When selenium incorporated on the phosphorus sublattice (Se_P) in monoclinic B1 Cs3 P2 (space group No. 15) (1 in 8) is calculated with PET-OMat-S (machine-learned potential), the substitution energy is -0.45 eV.

When monoclinic Al2 Pd1 Pt8 (0 0 1) (space group No. 12) (11.9 Å film) is calculated with HSE06 (remark: doubtful: it includes the strain energy of another functional's geometry), the surface energy is 1.97 J/m².

When monoclinic As1 P5 Y6 (0 1 0) (space group No. 12) (17.9 Å film) is calculated with PET-OMAD-S (machine-learned potential), the surface energy is 1.63 J/m².

We ran HSE06 on orthorhombic Co6 Cu1 Ni3 (space group No. 38) and found that its density of states within about 0.2 eV of the Fermi level is 0.229 states/eV per atom, its spin polarisation near the Fermi level is -7.74 % and its largest spin moment on one atom is 2.157 μB.

When cubic F6 Mo1 Sr1 (1 1 0) (space group No. 225) (9.2 Å film) is calculated with HSE06, the electron affinity is 5.51 eV.

When Ti3VAl2N2 (space group P3m1) is calculated with MS1 (remark: doubtful: it includes the strain energy of another functional's geometry), the formation energy is -1.09 eV per atom.

We ran r2SCAN+SOC on a neutral barium antisite on the strontium site (Ba_Sr) in tetragonal ordered Ba0.5Sr0.25Ca0.25 (space group No. 99) (32-atom cell) and found that its density of states within about 0.4 eV of the Fermi level is 1.339 states/eV per atom.

When monoclinic Ba2 Pb3 Sn1 Te6 (space group No. 8) is calculated with r²SCAN, the mean electron effective mass is 0.21 electron masses.

We ran GGA-PBEsol on tetragonal Co1 Cu2 Ru1 (1 1 0) (space group No. 123) (5.3 Å film) and found that its surface energy is 2.36 J/m².

When a thin (001)-oriented layer of Ni4 Pt5 (about 8 Å thick ({210} on the underlying cubic axes), with Cu for the outermost Ni) is calculated with MVS, the net magnetic moment is 0.40 μB per atom.

We ran r2SCAN+rVV10 on a thin (110)-oriented layer of lanthanum aluminum germanide (LaAlGe) (about 8 Å thick, with In for the outermost Al) and found that its density of states within about 0.2 eV of the Fermi level is 0.478 states/eV per atom.

When cubic In2 Ni1 (space group No. 225) is calculated with GGA-PBEsol, the bulk modulus is 94 GPa.

When a (110) film of In2PSb (about 9 Å thick, with As for the outermost P) is calculated with r²SCAN, the ionization potential is 4.96 eV.

We ran PBEsol+D3(BJ) on As substituting for S (site 2 of 3) in Cd6S5Se (space group P1) (1 in 15) (remark: doubtful: the moment doesn't fit the electron count, so bands are partly filled on this k-mesh) and found that its net spin moment of the cell is 0.895 μB and its largest spin moment on one atom is 0.168 μB.

We ran evGW0@r2SCAN on P substituting for In in wolframite-type InVO4 (space group P2/c) (1 in 4) and found that its computed widest gap near the Fermi level is 2.453 eV and its computed gap between filled and empty levels is 1.707 eV.

We ran GGA-PBEsol on a neutral H interstitial in KYRuH6 (space group F-43m) (36-atom cell) and found that its computed widest gap near the Fermi level is 1.842 eV and its computed gap between filled and empty levels is 0.000 eV.

When a neutral argon interstitial (Ar_i) in monoclinic P1 Pt3 Sr1 (space group No. 12) (30-atom cell, from the pure elements) is calculated with r²SCAN, the formation energy is 4.86 eV.

When La2YNi (space group P4mm) is calculated with HSE06, the density of states within about 0.4 eV of the Fermi level is 0.999 states/eV per atom.

When the neutral sulfur vacancy (V_S) (site 3 of 3) in monoclinic S5 Se1 Zn6 (space group No. 5) (36-atom cell) is calculated with GGA-PBEsol, the computed widest gap near the Fermi level is 2.123 eV and the computed gap between filled and empty levels is 2.123 eV.

We ran GGA-PBEsol on CrPt4 (space group I4/m) and found that its transverse speed of sound in a polycrystal is 2.449 km/s and its elastic Debye temperature is 335.2 K.

When the neutral gallium vacancy (V_Ga) in monoclinic C3 Ga1 N1 Si3 (space group No. 6) (32-atom cell) is calculated with TM, the net spin moment of the cell is 2.921 μB and the largest spin moment on one atom is 0.374 μB.

We ran HSEsol on rhombohedral Au3 Ba2 (11-20) (space group No. 166) (11.9 Å film) and found that its computed band gap is 0.00 eV.

When silver incorporated on the palladium sublattice (Ag_Pd) (next to 2 Pd, 6 Ru and 4 Ta) in orthorhombic Pd3 Ru3 Ta2 (space group No. 47) (1 in 12) is calculated with r²SCAN, the density of states within about 0.4 eV of the Fermi level is 0.681 states/eV per atom.

We ran GGA-PBEsol on a neutral As-on-Nb antisite (site 1 of 6) in TaNb3AsP3 (space group Cm) (32-atom cell, from the pure elements) and found that its formation energy is 4.52 eV.